Calculated properties

wurtzite-stannite Cu2ZnSiSe4, point defect Bi_Si, 1 in 4 by DFT-LDA (remark: doubtful) => total magnetization of the cell 0.000 μB, largest local magnetic moment (spin contribution) 0.000 μB
cubic Mg2Ge, point defect Se_Ge, 1 in 16 by r2SCAN meta-GGA => lattice parameter along the a axis 6.373 Å, avg. dopant–NN distance (8 neighbors) 2.904 Å, relative change in mean atomic volume 0.291 %
barium iridium silver carbide Ba2IrAgC in P4/mmm, neutral point defect Va_C, 30-atom cell by TM => electronic DOS in a window of about ±0.4 eV centered on the Fermi energy 0.562 states/eV per atom
barium scandium titanium oxide Ba2ScTiO6 in Fm-3m by r2SCAN meta-GGA => lattice parameter along the a axis 8.170 Å